According to r2SCAN+rVV10, ordered SnS₀.₆Se₁.₄ (#8) (+0.8% isotropic strain within the (010) plane) has a calculated band gap of 0.85 eV.